First-principles data

| Formula | System | Theory | Zn–O distance to the leaving group [Å] | Absolute value of the imaginary frequency [1/cm] |
|---|---|---|---|---|
| third transition state in the aqueous cleavage of the Zn-O bond of Zn(OH)(H2O)2-OGa(OH)2(H2O) (a cluster model of an oxide of In, Ga, Zn or Sn, such as IGZO or ITO) by oxalic acid | 3 further explicit waters, etchant at 1 mol/L, a path on which the metal first binds the new group; at this point: Zn-O breaks | B3LYP-D4/C-PCM | 2.750 | 89 |